Computed values

- trigonal selenium: PET-OMat-S (machine-learned potential) (remark: doubtful: it includes the strain energy of another functional's geometry) relative energy E_rel (reference: P3121 structure) -1.20 meV per atom
- rutile titania [P42/mnm]: PBE relative energy E_rel (reference: P3121 structure) -5.12 meV per atom
- β-quartz beryllium fluoride: PET-MAD-S 1.6 (machine-learned potential) relative energy E_rel (reference: P3121 structure) 8.63 meV per atom
- fluorite silicon dioxide: non-SCC DFTB (tight binding) relative energy E_rel (reference: P3121 structure) 1596 meV per atom